A Zn atom (bonded to 3 O; to 4 O without the defect; 2.25 Å from the defect) at an O vacancy (charge +2; the missing O was bonded to 1 In, 1 Ga and 1 Zn; nearest metals Zn at 2.2 Å, Ga at 3.0 Å, Zn at 3.4 Å, In at 3.4 Å and Zn at 3.4 Å) in low-density amorphous InGaZnO4 (5.24 g/cm³) was studied in DFT (r2SCAN) (remark: such values missed their lab check; a learned potential made the glass; the structure isn't a minimum in HSE06; includes a lasting rearrangement of the glass), where its ⁶⁷Zn quadrupolar coupling constant C_Q equals 54.6 MHz and its quadrupole asymmetry parameter η equals 0.44.